Simulation summary

| Compound | Symmetry | System | Theory | d(Ga–N) of the most stretched bond at tensile strain ε = 0% [Å] | d(Ga–N) of the most stretched bond at tensile strain ε = 1% [Å] | d(Ga–N) of the most stretched bond at tensile strain ε = 2.5% [Å] | d(Ga–N) of the most stretched bond at tensile strain ε = 5% [Å] | d(Ga–N) of the most stretched bond at tensile strain ε = 7.5% [Å] | d(Ga–N) of the most stretched bond at tensile strain ε = 10% [Å] |
|---|---|---|---|---|---|---|---|---|---|
| gallium nitride | P6_3mc, No. 186 | wurtzite phase, under uniaxial tensile stress in the [10-10] direction | r2SCAN | 1.949 | 1.956 | 1.968 | 1.991 | 2.017 | 2.050 |